First-principles data

optB88-vdW//rev-vdW-DF2 run on surface reaction COH_ads → CO_ads + H_ads on single-crystal Ir(100) (remark: the same calculation in rev-vdW-DF2 missed its lab check) finished: Ea from the adsorbed reactant = 0.81 eV
RPBE//rev-vdW-DF2 run on the reaction SiH3N(CH3)2* → SiH2N(CH3)2* + H* on Si-terminated PtSi(011) (axes b < a < c) precovered with 6.3 Cl per nm², 1.58 nm² cell (remark: the reactant is unbound in this method, so this means little) finished: Ea from the adsorbed reactant = 2.20 eV